coincidence interface of Ru(0001) with two sheets of graphene, matched at 13:16 surface cells, rotated by 13.9°, graphene strained by -1% and -1% | r2SCAN+rVV10 (remark: an idealized interface; a lower structure may exist) | lowest formation energy of an interfacial Ru vacancy (against bulk Ru): 1.23 eV | lowest formation energy of an interfacial Ru interstitial (against bulk Ru): 3.75 eV